harmonic transition-state theory on optB88-vdW//rev-vdW-DF2 gives the reaction SiH2Cl2* → SiH2Cl* + Cl* on Si-terminated MnP-type RhSi(011) (axes b < a < c) precovered with 4.4 CH2CHCH2 per nm² (1.58 nm² cell) (remark: the same calculation in rev-vdW-DF2 missed its lab check on clean surfaces' barriers; the barrier may be too high, as the path starts above the reactants' lowest state; the layer rearranges into a higher form than its reference, and a lower one may exist) a log10 of the forward rate constant in s⁻¹ at 200 °C of -16.1, a log10 of the forward rate constant in s⁻¹ at 300 °C of -11.3, a log10 of the forward rate constant in s⁻¹ at 400 °C of -7.9 and a log10 γ (reaction probability per gas-phase collision with the surface, no blocking by the layer, 300 °C) of -23.0.
harmonic transition-state theory on RPBE//rev-vdW-DF2 gives the reaction Ru(acac)3* → Ru(CH3C(O)CHC(CH2)O)(acac)2* + H* on Ru(0001) precovered with 13.2 Al per nm² (1.59 nm² cell, acac: acetylacetonate) (remark: the surface itself rearranges; the search may have missed a lower arrangement of the layer; may be too fast, as any rise to the separated fragments isn't counted; the reactant is unbound in this method, so this means little) a log10 of the forward rate constant in s⁻¹ at 200 °C of 5.3, a log10 of the forward rate constant in s⁻¹ at 300 °C of 6.6 and a log10 of the forward rate constant in s⁻¹ at 400 °C of 7.5.
harmonic transition-state theory on rev-vdW-DF2 gives the reaction Ir(EtCp)(CO)2* + O* → Ir(EtCp)(CO)* + CO2* on Ir(111) (remark: this method missed its lab check on barriers; an adsorbate's ring lies on the surface, and has nearly left its metal; only an estimate, as no saddle converged) a log10 of the forward reaction rate per site in s⁻¹ at unit coverages and 200 °C of 6.6, a log10 of the forward reaction rate per site in s⁻¹ at unit coverages and 300 °C of 7.9 and a log10 of the forward reaction rate per site in s⁻¹ at unit coverages and 400 °C of 8.9.
harmonic transition-state theory on optB88-vdW//rev-vdW-DF2 gives the elementary step CH$_{2}$OH* + * → CH$_{2}$* + OH* on Rh(100) (remark: the same calculation in rev-vdW-DF2 missed its lab check on barriers) a log10 of the forward rate constant in s⁻¹ at 200 °C of 7.0, a log10 of the forward rate constant in s⁻¹ at 300 °C of 8.0, a log10 of the forward rate constant in s⁻¹ at 400 °C of 8.7 and a base-10 logarithm of the per-site reverse rate constant in s⁻¹ at 300 °C and unit coverages of 2.8.
harmonic transition-state theory on RPBE//rev-vdW-DF2 gives the reaction Ti(N(CH3)2)3(Cp)* → Ti(N(CH3)2)2(Cp)* + N(CH3)2* on Si-terminated C54-TiSi2(111) precovered with 8.8 Si per nm² (1.82 nm² cell) (remark: the surface itself rearranges; the search may have missed a lower arrangement of the layer; may be too fast, as any rise to the separated fragments isn't counted; the reactant is unbound in this method, so this means little) a log10 of the forward rate constant in s⁻¹ at 200 °C of 6.0, a log10 of the forward rate constant in s⁻¹ at 300 °C of 7.1 and a log10 of the forward rate constant in s⁻¹ at 400 °C of 8.0.
harmonic transition-state theory on r2SCAN+rVV10//rev-vdW-DF2 gives the reaction Al(CH3)2Br* → Al(CH3)Br* + CH3* on Al-terminated D023-ZrAl3(110) (remark: the same calculation in rev-vdW-DF2 missed its lab check on barriers; no saddle, as the path falls straight to the products) a log10 of the forward rate constant in s⁻¹ at 200 °C of 12.9, a log10 of the forward rate constant in s⁻¹ at 300 °C of 12.9, a log10 of the forward rate constant in s⁻¹ at 400 °C of 12.9, a base-10 logarithm of the per-site reverse rate constant in s⁻¹ at 300 °C and unit coverages of 12.1 and a log10 of the reaction probability per incident gas molecule at 300 °C of 0.0.
harmonic transition-state theory on optB88-vdW//rev-vdW-DF2 predicts that the reaction HF* → F* + H* on Al-terminated Al3Ta(110) precovered with 17.2 F per nm² (1.4 nm² cell) (remark: the same calculation in rev-vdW-DF2 missed its lab check on clean surfaces' barriers; the surface itself rearranges; the layer rearranges into a lower form than its reference; the layer has a lower arrangement that the search missed; counts from the reactant's rearranged layer; the top may be too high, as its layer is in a higher form than the reactant's; may include a further rebuilding of the surface; the layer is metastable) has a log10 of the forward rate constant in s⁻¹ at 200 °C of 0.0, a log10 of the forward rate constant in s⁻¹ at 300 °C of 2.3, a log10 of the forward rate constant in s⁻¹ at 400 °C of 3.9 and a base-10 logarithm of the per-site reverse rate constant in s⁻¹ at 300 °C and unit coverages of -7.5.
harmonic transition-state theory on rev-vdW-DF2 predicts that the reaction CoH(PF3)4* → Co(PF3)4* + H* on Si-terminated CoSi2(111) precovered with 2.7 N(CH3)2 per nm² (1.49 nm² cell) (remark: this method missed its lab check on clean surfaces' barriers; may be too fast, as any rise to the separated fragments isn't counted) has a log10 of the forward rate constant in s⁻¹ at 200 °C of 12.7, a log10 of the forward rate constant in s⁻¹ at 300 °C of 12.8, a log10 of the forward rate constant in s⁻¹ at 400 °C of 12.9 and a log10 γ (reaction probability per gas-phase collision with the surface, no blocking by the layer, 300 °C) of 0.0.
harmonic transition-state theory on r2SCAN+rVV10//rev-vdW-DF2 gives Al(CH$_{3}$)$_{2}$Cl* → Al(CH$_{3}$)Cl* + CH$_{3}$* over Al$_{3}$Sc(111) terminated by Al and Sc, I precoverage 5.2 nm⁻² (1.16 nm² cell) (remark: the same calculation in rev-vdW-DF2 missed its lab check on clean surfaces' barriers; the layer rearranges into a higher form than its reference, and a lower one may exist; may be too fast, as any rise to the separated fragments isn't counted) a log10 of the forward rate constant in s⁻¹ at 200 °C of 2.7, a log10 of the forward rate constant in s⁻¹ at 300 °C of 4.2 and a log10 of the forward rate constant in s⁻¹ at 400 °C of 5.3.
harmonic transition-state theory on r2SCAN+rVV10//rev-vdW-DF2 gives the reaction Cu(hfac)* → Cu(CF3C(O)CC(CF3)O)* + H* on Al/Cu-terminated η2-CuAl(001) (axes b < c < a) (hfac: hexafluoroacetylacetonate) (remark: the same calculation in rev-vdW-DF2 missed its lab check on barriers; the barrier may be too low, as DFT didn't follow the whole path; a much lower path may exist) a log10 of the forward rate constant in s⁻¹ at 200 °C of -4.7, a log10 of the forward rate constant in s⁻¹ at 300 °C of -1.4, a log10 of the forward rate constant in s⁻¹ at 400 °C of 0.9 and a base-10 logarithm of the per-site reverse rate constant in s⁻¹ at 300 °C and unit coverages of 7.6.
harmonic transition-state theory on r2SCAN+rVV10//rev-vdW-DF2 gives the decomposition of SiH$_{3}$N(CH$_{3}$)$_{2}$* to SiH$_{2}$N(CH$_{3}$)$_{2}$* + H* over Co/Si-terminated CoSi(100) in the presence of coadsorbed N(CH$_{3}$)$_{2}$ (3.4 nm⁻²) (1.17 nm² cell) (remark: the same calculation in rev-vdW-DF2 missed its lab check on clean surfaces' barriers; the layer rearranges into a higher form than its reference, and a lower one may exist; it may split as it lands; the slab's lower magnetic state isn't used; may be too fast, as any rise to the separated fragments isn't counted) a log10 of the forward rate constant in s⁻¹ at 200 °C of 12.8, a log10 of the forward rate constant in s⁻¹ at 300 °C of 12.8 and a log10 of the forward rate constant in s⁻¹ at 400 °C of 12.9.
harmonic transition-state theory on optB88-vdW//rev-vdW-DF2 predicts that surface decomposition of CH$_{3}$I* to CH$_{3}$* + I* on the Al termination of NiAl(100) (remark: the same calculation in rev-vdW-DF2 missed its lab check on barriers) has a log10 of the forward rate constant in s⁻¹ at 200 °C of 10.1, a log10 of the forward rate constant in s⁻¹ at 300 °C of 10.5, a log10 of the forward rate constant in s⁻¹ at 400 °C of 10.8, a base-10 logarithm of the per-site reverse rate constant in s⁻¹ at 300 °C and unit coverages of -11.0 and a log10 of the reaction probability per incident gas molecule at 300 °C of 0.0.